r²SCAN+rVV10 gives the (011) surface of Sc2VO5 in Cmc21 (remark: may be polar) a surface energy of 1.19 J/m2.